DFT results

Formula, Functional, Remark, Result
amorphous Zr58Hf42 oxide, r2SCAN with HSE06's shift, a learned potential made the glass, calculated Tauc-plot optical bandgap 5.136 eV; refractive index at 633 nm 2.170
amorphous Ta66Zn34 oxide, r2SCAN with HSE06's shift, a learned potential made the glass, calculated Tauc-plot optical bandgap 4.694 eV; refractive index at 633 nm 2.064
a-Te45Ge34S21, r2SCAN with HSE06's shift, "a learned potential made the glass; this method failed a lab check: Tauc gap, between like materials", calculated Tauc-plot optical bandgap 0.661 eV
amorphous Hf52Al48 oxynitride with 46% N, r2SCAN with HSE06's shift, a learned potential made the glass, calculated Tauc-plot optical bandgap 3.659 eV; refractive index at 633 nm 2.229